trigonal ordered Ga₀.₅Al₀.₅Se₀.₇₅S₀.₂₅ (No. 156), substitutional Cl on the Se site (site 5 of 6), 1 in 18 | PBE+D3(BJ) | lattice constant a 3.704 Å | lattice constant c 31.87 Å | mean distance from the doped site to its 3 nearest neighbours 2.541 Å | change in volume per atom -0.230 %
monoclinic TiSn₂Se₆ (No. 12) | PBE+D3(BJ) | lattice constant a 13.28 Å | lattice constant b 3.740 Å | lattice constant c 8.921 Å | density 5.825 g/cm³ | mean distance to the nearest neighbour 2.639 Å | β of the conventional cell 102.4 °